Computed values

crystal  symmetry  theory  result
monoclinic Fe4NiRh  No. 12  r2SCAN  ħω_p 5.69 eV; vF,rms 4.30 ×10⁵ m/s; ρ0λ product 9.16 ×10⁻¹⁶ Ω m²; smallest principal plasma frequency 5.53 eV; maximum plasma energy ħω_p 5.96 eV; best-axis ρλ 7.97 ×10⁻¹⁶ Ω m²
FrCoS2  Immm  r2SCAN+rVV10  V/N 28.6 Å³ per atom
monoclinic LaY3Te6  No. 11  r2SCAN+rVV10 shifted to the HSE06 gap  static refractive index n(0) 3.01; electronic part of the relative permittivity (εel) 9.04; refractive index at a wavelength of 589 nm 3.47; Δn(λ → ∞) 0.031; double refraction for 589 nm light 0.052; threshold energy for direct absorption of 1 per micrometer 1.45 eV
monoclinic C9H11NO5  No. 4  r2SCAN+rVV10 shifted to the HSE06 gap  threshold energy for direct absorption of 1 per micrometer 6.14 eV; calculated absorption onset relative to the band gap 0.23 eV; threshold energy for direct absorption of 10 per micrometer 6.97 eV; α_direct at λ = 589 nm 0.00 per μm; ideal solar cell efficiency η (thickness L = 0.5 μm, direct absorption) 0.0 %